Computed values

A neutral Te atom on As's site in clean (001) surface of GaAs in the β2(2×4) structure (slab model with a 2.55 nm² lateral cell) was studied in HSE06-D3(BJ)//r²SCAN+rVV10 (remark: r2SCAN+rVV10 missed its lab check; the reference has a trapped carrier, so it depends on that one's depth), where its segregation energy from the seventh atomic layer to the top atomic layer (negative if favourable) equals -0.90 eV, its segregation energy from the seventh atomic layer to the third atomic layer (a fourfold site) (negative if favourable) equals -0.34 eV, its segregation energy from the seventh atomic layer to the third atomic layer (a threefold site next to one anion) (negative if favourable) equals -0.75 eV and its segregation energy from the seventh atomic layer to the fifth atomic layer (negative if favourable) equals -0.24 eV.

Si-N bond cleavage in SiF3-N(SiH3)2 (silicon nitride cluster model) by CH3COOH in water (3 additional explicit water molecules, 1 M etchant, associative mechanism) was studied in r²SCAN-D4/SMD//B3LYP-D4 (remark: this method missed its lab check; another of the molecules may react from a side branch more easily; ωB97M-V's Si-N barriers are far below those from measured etch rates), where its Gibbs energy barrier at 25 °C (largest rise from the reactants or any minimum reached first) equals 35.5 kJ/mol and its log10 of the Eyring rate per bond in s⁻¹ (25 °C, 1 mol/L of etchant) equals 6.6.

An In atom (bonded to 5 O; 2.33 Å from the defect) at an O vacancy with one H 3.3 Å away (charge -1; as H on metal; the missing O was bonded to 3 In; the metals nearest to the vacant site are In at 1.4 Å, In at 1.9 Å, In at 2.3 Å, In at 3.1 Å and In at 3.8 Å) in am-In2O3 was studied in r2SCAN (remark: not checked against measurements; a learned potential made the glass; metals trap two of the electrons, and in HSE06 such forms are almost never as stable as charge +1; without the cell's charged background, about 0.2 eV higher per unit of positive charge; with the core hole its sign may differ), where its initial-state In 1s binding-energy shift (relative to its element's mean in the defect-free film) equals -0.14 eV and its initial-state In 1s binding-energy shift (relative to the same atom without the defect) equals 0.02 eV.

Within r2SCAN, an In atom (bonded to 6 O; to 5 O without the defect; 3.12 Å from the defect) at interstitial H (charge -1; as a hydroxyl; nearest metals Zn at 2.4 Å, Zn at 2.4 Å, Zn at 2.5 Å, In at 2.5 Å and In at 3.1 Å) in amorphous In-Zn oxide (In:Zn = 5:1) (remark: such values missed their lab check, which had only other elements; a learned potential made the glass; metals trap two of the electrons, and in HSE06 such forms are almost never as stable as charge +1; includes a lasting rearrangement of the glass) is found to have a quadrupole coupling C_Q of ¹¹⁵In of -278 MHz and a field-gradient asymmetry η of 0.73.

Within rev-vdW-DF2 + harmonic transition-state theory, near-surface diffusion of F deeper into Ni/Si-terminated NiSi(111) (b < a < c, 1.3 F/nm², surface to ≤ 2.15 Å subsurface, most stable sites) (remark: not checked against measurements; a whole plane shifted sideways, so it may depend on the slab's size; the saddle leads to a state with a displaced host atom) is found to have a log10 of the rate constant in s⁻¹ (200 °C) of -25.9, a log10 of the rate constant in s⁻¹ (300 °C) of -19.1 and a log10 of the rate constant in s⁻¹ (400 °C) of -14.2.

Within a mean-field microkinetic model on RPBE//rev-vdW-DF2 (worse than guessing on published processes), thermal ALD of CuAl2 on Al-terminated θ-CuAl2(001) from [Cu(Me-amd)]2, then Al(CH3)2Cl, then H2 (doses: 10 Pa for 2 s then 100 Pa for 10 s then 100 Pa for 10 s, with 5 s purges, Me-amd: N,N'-dimethylacetamidinate) (remark: this model missed its lab check; growth from the precursor alone may be false; the precursor already loosens a ligand as it lands; the model has no sink for the precursor's carbon, so any that stays limits growth; saturation is unsure, as dense layers rebuild the surface; the cycles deposit an excess of the co-reactant's metal, with solid AlN favoured; the co-reactant alone keeps depositing its own metal; not yet steady) is found to have a net Al growth per cycle (400 °C) of 200 atoms/nm² and a net Cu growth per cycle (400 °C) of 0.046 atoms/nm².

Within HISS, As substituting for Al in alpha-alumina (space group R-3c) (overall spin moment 1 μB when the defect charge is -1, 0 μB when it is -2) (remark: such values missed their lab check) is found to have an emission width at 0 K (electron capture at charge -1) of 0.65 eV and an emission width at 0 K (hole capture at charge -2) of 0.70 eV.

Within r2SCAN, an O atom (bonded to 3 In and 1 Ga; 2.40 Å from the defect) at interstitial H (charge -1; as H on metal; nearest metals Ga at 1.7 Å, In at 1.9 Å, Ga at 3.0 Å, In at 3.2 Å and In at 3.4 Å) in amorphous InGaO_x (In/Ga = 2/1) (remark: not checked against measurements; a learned potential made the glass; the structure isn't a minimum in HSE06; usually not the lowest form at this charge; without the cell's charged background, about 0.2 eV higher per unit of positive charge; with the core hole its sign may differ) is found to have an initial-state O 1s binding-energy shift (relative to its element's mean in the defect-free film) of 0.07 eV and an initial-state O 1s binding-energy shift (relative to the same atom without the defect) of -0.43 eV.